compound	space group	functional	opposite-spin valence band edge below the VBM [eV]	opposite-spin conduction band edge above the CBM [eV]
Ca2NpS4	Pbam	DFT (r2SCAN)	0.86	0.91
Cu₃Ca₂O₄Br₂	#139	r2SCAN+U	0.29	0.03
MnCdTeO₆	#163	r2SCAN+U	0.24	0.14
scandium protactinium vanadium oxide ScPaVO₆	#5	DFT (r2SCAN)	1.62	0.58
Gd2(C3H2O6)3·6H2O	R32	r2SCAN+rVV10	0.01	0.13
KNpTe2	R-3m	r2SCAN+rVV10	1.11	0.50
cesium tantalum chloride Cs₃TaCl₇	#127	r2SCAN+rVV10	2.42	0.40
MnFe3V2(PO4)6	P1	r2SCAN+U	0.26	0.07
CsPuAs₂O₈	#147	r2SCAN+U	0.16	0.49
cesium calcium plutonium oxide Cs₂CaPu₃O₁₂	#2	r2SCAN+U	0.39	0.13
cesium scandium uranium telluride Cs₃ScU₂Te₆	#12	r2SCAN+rVV10	1.35	0.24
francium osmium oxide Fr₅OsO₆	#12	DFT (r2SCAN)	1.49	0.16
InSnVCl6	P312	r2SCAN+U+rVV10	0.18	1.54
Cs3NpO2Cl4	C2/c	r2SCAN+U	1.08	0.18
lithium gadolinium bismuth oxide Li₄GdBiO₆	#5	DFT (r2SCAN)	0.16	0.04
sodium niobium fluoride Na₃NbF₇	#8	DFT (r2SCAN)	4.81	0.55